First-principles data

| Compound | System | Method | Remark | Result |
|---|---|---|---|---|
| an isolated pair of neutral Sr and Pd atoms | lowest electronic state found, the interaction energy over the bare nuclei's repulsion | scalar-relativistic r²SCAN | not checked against measurements | screening function (0.7 Å apart) 0.0241; screening function (0.8 Å apart) 0.0167; screening function (0.9 Å apart) 0.0113; screening function (1 Å apart) 0.00759; screening function (1.1 Å apart) 0.00514; screening function (1.2 Å apart) 0.00349 |
| pair of neutral Ba and W atoms in vacuum | lowest electronic state found, the interaction energy over the bare nuclei's repulsion | scalar-relativistic r²SCAN | not checked against measurements | screening function (0.9 Å apart) 0.00752; screening function (1 Å apart) 0.00530; screening function (1.1 Å apart) 0.00374 |